Computed values

Within SevenNet-l3i5 (machine-learned potential), a neutral Ta vacancy in Ta2W3Mo2 (C2/m) (28-atom simulation cell, with respect to the elemental phases) is found to have a formation energy of 3.1 eV.
Within HSE06, PdAu3Sn6 (P21/c) is found to have a theoretical band gap of 0.0 eV.
An As-for-S substitution in MgZn3S4 (P-43m) (1/16 substitution) was studied in PBEsol, where its substitution energy equals 2.9 eV.
The (010) surface of ruthenium monoboride (RuB) (Immm) (7.4 Å thick film) was studied in PBEsol, where its surface energy equals 3.4 J/m².
A neutral Pb vacancy (site 2 of 4) in Pb4SnSe4Te (Cm) (30-atom cell, from the pure elements) was studied in PBEsol, where its formation energy equals 1.8 eV.
A Cl-for-C substitution (site 3 of 3) in Hf4Ti4C5 (R3m) (1/10 substitution) was studied in HSE06, where its density of states within about 0.4 eV of the Fermi level equals 0.313 states/eV per atom.
Within r2SCAN, the (010) TiTaO4 surface (P2/c) (16.9 Å thick film) is found to have a work function of 4.1 eV.
Within PBEsol, a neutral N interstitial in Hf2AgZn2 (P4/mbm) (30-atom cell, from the pure elements) is found to have a formation energy of -2.1 eV.
Within PBEsol+SOC, the (0001) Fe6Co surface (R-3m) (5.7 Å thick film) is found to have a work function of 4.1 eV.
Within BEEF-vdW, the (110) Co2AlSi surface (Fm-3m) (3.9 Å thick film) is found to have a net magnetic moment of 0.0 μB per atom.
Within MACE-MPA-0 (machine-learned potential), a neutral Zr-on-Pt antisite in Zr2PtGa3 (P63/mmc) (36-atom cell, from the pure elements) is found to have a formation energy of 2.0 eV.
Ti2CO (P4/mmm) was studied in HSE06, where its density of states within about 0.4 eV of the Fermi level equals 0.335 states/eV per atom.
A P-for-N substitution (site 3 of 4) in Ta3W3C2N4 (P3m1) (1/16 substitution) was studied in HSE06, where its density of states within about 0.4 eV of the Fermi level equals 0.127 states/eV per atom.
Within PBEsol+D3(BJ)-ATM, a thin film exposing the (100) face of Cd2HgTe3 (thickness ≈ 14 Å, indexed as {11-20} in the underlying hexagonal cell) is found to have a theoretical smallest direct gap of 1.028 eV.
Within BEEF-vdW, a neutral Fe vacancy (site 1 of 5) in SrFe12O19 (P63/mmc) (64-atom cell, from the pure elements) (remark: doubtful: it includes the strain energy of another functional's geometry) is found to have a formation energy of 0.0 eV.
Y2Co4GaGe3 (P-4m2) was studied in PBEsol, where its density of states within about 0.4 eV of the Fermi level equals 0.779 states/eV per atom.
Within r²SCAN+D4, the (001) LiInSi2O6 pyroxene surface (7.6 Å thick film) is found to have an electron affinity of 4.1 eV.
the (100) La3Ni7Cu2 surface (C2/m) (8.2 Å thick film) was studied in r²SCAN+rVV10, where its surface energy equals 1.6 J/m².
Within r²SCAN+rVV10, Mn substituting for Cu in SrYCuSe3 (Cmcm) (1 in 6) (remark: doubtful: the moment doesn't fit the electron count, so bands are partly filled on this k-mesh) is found to have a net spin moment of the cell of 4.222 μB and a largest spin moment on one atom of 3.935 μB.
the (001) Zn2SiF8 surface (C2/m) (8.5 Å thick film) was studied in PET-MAD-S 1.6 (machine-learned potential), where its surface energy equals 0.2 J/m².
the (10-10) NiIn6Bi2 surface (P-62m) (6.9 Å thick film) was studied in PBEsol, where its work function equals 4.2 eV.
Ba3Zn2NiO6 (C2) was studied in r2SCAN (remark: doubtful), where its hole mass (harmonic mean over directions) equals 2.164 m_e.
Within PET-OMAD-S (machine-learned potential), the (110) NbV5W4 surface (P4/mmm) (8.6 Å thick film) is found to have a surface energy of 2.9 J/m².
Within DD-r²SCANH, Mg3CdZn2Te3S3 (Pm) is found to have a theoretical band gap of 2.3 eV.